Simulation summary

crystal	space group	system	method	remark	result
CrMn2Si	Fm-3m	-	BLYP	-	density of states N(E) averaged over approximately EF ± 0.2 eV 0.806 states/eV per atom; average vF 2.256 10⁵ m/s
ErWO4	Cmmm	-	GGA-PBEsol	-	mean atomic volume 12.8 Å^3/atom
AgCu2I4	P-42m	(001) plane strained biaxially by -1.2%	PET-MAD-S 1.6 (machine-learned potential)	without LO-TO splitting	highest-frequency Γ mode without LO–TO splitting 163 cm^-1
strontium thioaluminate	I422	-	RS-DDH	-	calculated band-gap energy 5.58 eV
Rb4TeSeS4	Cm	-	SevenNet-l3i5 (machine-learned potential)	-	bulk modulus B 10 GPa
Al4LaY	F-43m	-	PET-OMAD-S (machine-learned potential)	-	mean atomic volume 20.7 Å^3/atom
InGaAl2N4	I-42m	+1.2% biaxial strain in the (001) plane	r2SCAN meta-GGA	-	E(ε) − E(0) 2.387 meV atom⁻¹; average in-plane stress (σxx + σyy)/2 (tensile > 0) 2.771 GPa
HfSc3Ta4Ga4	I4mm	-1.5% uniaxial strain along [100]	HSE06 hybrid DFT	-	density of states N(E) averaged over approximately EF ± 0.4 eV 0.471 states/eV per atom; E(ε) − E(0) 3.913 meV atom⁻¹; uniaxial stress (tension positive) -4.336 GPa
magnesium germanium nitride	R-3m	-	DFT-LDA	doubtful: it includes the strain energy of another functional's geometry	formation energy from the elements -0.02 eV atom⁻¹
YMoO4	C2/c	-	DFT-LDA	-	magnetic moment per atom 0.15 μ_B/atom
CsRbLu2O4	P-6m2	-	MACE-MPA-0 (machine-learned potential)	-	bulk modulus B 86 GPa
Zn2GeSiAs4	I-4	-	MACE-MPA-0 (machine-learned potential)	-	bulk modulus B 68 GPa
NbRuNiAl	I-4m2	at 8 GPa	HSE06 hybrid DFT	-	density of states N(E) averaged over approximately EF ± 0.2 eV 0.107 states/eV per atom
Ag2Ni3Zn	P4/mmm	-	r2SCAN meta-GGA	-	density ρ 9.729 g/cm³; mean nearest-neighbor separation 2.554 Å; unit-cell parameter a 2.755 Å; c 10.28 Å; average first-shell bond length around the Ni site 2.666 Å
Sc3ZnC	P63/m	-	r2SCAN meta-GGA	-	density of states N(E) averaged over approximately EF ± 0.2 eV 0.675 states/eV per atom
Ba3NiO4	R-3c	-	MACE-MPA-0+D3(BJ) (machine-learned potential)	without LO-TO splitting	highest-frequency Γ mode without LO–TO splitting 474 cm^-1